r²SCAN predicts that amorphous 21.2Al₂O₃·8.5TiO₂·70.3TeO₂ (remark: a learned potential made the glass) has a total dielectric constant (electronic + ionic) of 16.2. r²SCAN predicts that amorphous 77.6HfO₂·9.3Al₂O₃·13.1SiO₂ (remark: a learned potential made the glass) has a total dielectric constant (electronic + ionic) of 15.6. r²SCAN predicts that amorphous Hf58La42 oxynitride with 9% N (remark: a learned potential made the glass) has a total dielectric constant (electronic + ionic) of 22.1. r²SCAN gives amorphous 31.5Al₂O₃·60.1SiO₂·8.4P₂O₅ (remark: a learned potential made the glass) a total dielectric constant (electronic + ionic) of 5.21. r²SCAN gives amorphous 90.5Ta₂O₅·9.5HfO₂ (remark: a learned potential made the glass) a total dielectric constant (electronic + ionic) of 20.4. r²SCAN predicts that amorphous In59Zn19Ga17Sn5 oxide (remark: a learned potential made the glass) has a total dielectric constant (electronic + ionic) of 15.2. r²SCAN gives amorphous Ge34S33Te33 (remark: a learned potential made the glass) a total dielectric constant (electronic + ionic) of 12.8. r²SCAN predicts that amorphous 43.9In₂O₃·41.7HfO₂·14.4SnO₂ (remark: a learned potential made the glass) has a total dielectric constant (electronic + ionic) of 17.0. r²SCAN gives amorphous 72.9HfO₂·17.6La₂O₃·9.4TiO₂ (remark: a learned potential made the glass) a total dielectric constant (electronic + ionic) of 21.5. r²SCAN gives amorphous Si₀.₆₃B₀.₃₇O₀.₆₉₁N₀.₇₄₉ (remark: a learned potential made the glass) a total dielectric constant (electronic + ionic) of 5.30. r²SCAN gives amorphous Si73Ba27 oxide (remark: a learned potential made the glass) a total dielectric constant (electronic + ionic) of 7.29. r²SCAN predicts that amorphous Ge40As26Se34 (remark: a learned potential made the glass) has a total dielectric constant (electronic + ionic) of 18.6.